- Be8Os3Ti (P3m1, trigonal): r²SCAN formation energy from the elements -0.44 eV atom⁻¹
- MnMo3B4 (Pmm2, orthorhombic): r²SCAN formation energy from the elements -0.50 eV atom⁻¹
- NdNaSeS (R3m, rhombohedral): r2SCAN+rVV10 formation energy from the elements -2.02 eV atom⁻¹
- NpB2O6 (C2, monoclinic): r2SCAN+rVV10 formation energy from the elements -2.76 eV atom⁻¹
- Ca2YPt (P4mm): r²SCAN formation energy from the elements -0.60 eV atom⁻¹
- C26H30N8O6S2 (P-1, triclinic): r2SCAN+rVV10 formation energy from the elements -0.24 eV atom⁻¹
- CrZnMg6O8 (P4/mmm, tetragonal): r2SCAN+U formation energy from the elements -2.67 eV atom⁻¹
- BeMgTe2 (P-4m2, tetragonal): r2SCAN+rVV10 formation energy from the elements -0.68 eV atom⁻¹
- Bi3Ag2Sr3 (Cmcm, orthorhombic): r2SCAN+rVV10 formation energy from the elements -0.72 eV atom⁻¹
- K3Sb2 (C2/c, monoclinic): r2SCAN+rVV10 formation energy from the elements -0.54 eV atom⁻¹
- PuAgKSe3 (Cmcm, orthorhombic): r2SCAN+rVV10 formation energy from the elements -1.29 eV atom⁻¹
- Co2TiIn (P4/mmm): r²SCAN formation energy from the elements -0.23 eV atom⁻¹
- TcY6O12 (R-3, rhombohedral): r²SCAN formation energy from the elements -3.40 eV atom⁻¹
- Gd5O10Te2I3 (C2/m, monoclinic): r²SCAN formation energy from the elements -2.66 eV atom⁻¹
- Zn3Rh2Ba2 (C2/m, monoclinic): r²SCAN formation energy from the elements -0.37 eV atom⁻¹
- NbTlTeO6 (Ima2, orthorhombic): r²SCAN formation energy from the elements -1.80 eV atom⁻¹
- TaHgS2 (R-3m, rhombohedral): r2SCAN+rVV10 formation energy from the elements -0.87 eV atom⁻¹
- Sc4As2TeSe (P2/m): r²SCAN formation energy from the elements -1.62 eV atom⁻¹
- In7Pd2Eu (I4/mmm, tetragonal): r²SCAN formation energy from the elements -0.50 eV atom⁻¹
- BiInZn (F-43m, cubic): r2SCAN+rVV10 formation energy from the elements 0.08 eV atom⁻¹
- Pt8LaBaB2 (P6/mmm, hexagonal): r²SCAN formation energy from the elements -0.77 eV atom⁻¹
- AmMnOTe2 (C2/m, monoclinic): r²SCAN formation energy from the elements -1.55 eV atom⁻¹
- Cs6BrF5 (C2/m, monoclinic): r2SCAN+rVV10 formation energy from the elements -2.72 eV atom⁻¹
- Mn2CeB6 (Immm, orthorhombic): r²SCAN formation energy from the elements -0.59 eV atom⁻¹